{"compound": "ruthenium silicide RuSi2", "space_group": "P4/mmm", "method": "HSE06", "average DOS within approximately ±0.4 eV of the Fermi level [states/eV per atom]": 0.213}
{"compound": "Zr2Ti2Mn3Rh", "space_group": "P4mm", "system": "2 + 2 superlattice", "method": "PET-OMat-S (machine-learned potential)", "remark": "doubtful: it relaxed to a cell whose proportions differ from the given one's by over 8%", "bulk elastic modulus [GPa]": 148}